DFT results

compound & space group & system & functional & remark & result \\
\hline
face-centered cubic Pd & - & Cu$_\text{Pd}$, 12.5% Cu & WC & - & density of electronic states g(E) within roughly 0.4 eV on either side of the Fermi level 1.321 states/eV per atom \\
ScGe2SbTe5 & P3m1 & neutral Te vacancy (next to 6 Ge), 36-atom cell, from the pure elements & LDA & doubtful: it includes the strain energy of another functional's geometry & defect formation enthalpy ΔH$_{f}$ 2.74 eV \\
Ga5As4Bi & Cm & P substituting for As (site 2 of 2), 1 in 12 & PBEsol & - & lattice constant a 7.067 Å; lattice parameter b 20.47 Å; c-axis length 4.059 Å; average distance from the dopant site to its 4 nearest neighbors 2.389 Å; volume change per atom -0.810 % \\
YAg$_{4}$In & F$\bar{4}$3m & - & PBE & doubtful: it includes the strain energy of another functional's geometry & heat of formation -0.18 eV per atom \\
ordered Na$_{0.5}$Li$_{2.5}$P(11$\bar{2}$0) surface & P3m1 & 6.5 Å film & MACE-MPA-0 (machine-learned potential) & - & surface formation energy 0.61 J/m^2 \\
Cs$_{2}$AgBiI$_{4}$Br$_{2}$ & I4/mmm & - & PBEsol & - & aggregate shear-wave velocity V$_{S}$ 1.308 km/s; Debye temperature from elastic constants 127.8 K \\
WO$_{3}$ & P4/mmm & O$_\text{i}^{×}$, under +2% of biaxial strain in the (001) plane, 32-atom cell & PBEsol & - & largest atomic shift in the host crystal 0.027 Å \\
Co & - & (0001)-oriented slab, about 14 Å thick, with Ag for the outermost Co & r2SCAN & - & net spin moment 1.28 μ_B/atom \\
hexagonal CuS(0001) surface & - & 13.5 Å film & PBE & doubtful: it includes the strain energy of another functional's geometry & surface formation energy 0.65 J/m^2 \\
CsBaI$_{3}$(100) surface & Pnma & 9.1 Å film & PBEsol+D3(BJ) & - & calculated band gap 3.65 eV \\
ordered Sn$_{0.2}$Si$_{0.8}$C & R3m & Va$_\text{Si}^{×}$ (site 2 of 4), 30-atom cell & PBEsol & doubtful: the moment doesn't fit the electron count, so bands are partly filled on this k-mesh & net spin magnetisation per cell 1.125 Bohr magnetons; maximum local spin moment 0.268 Bohr magnetons \\
SnGeBi$_{2}$Sb$_{2}$Te$_{8}$ & C2/m & - & PET-MAD-S 1.6 (machine-learned potential) & doubtful: the cell and its end members may not have kept one structure & E$_{mix}$ (ref. GeBiSbTe$_{4}$ and SnBiSbTe$_{4}$, both C2/m) 1.793 meV per atom \\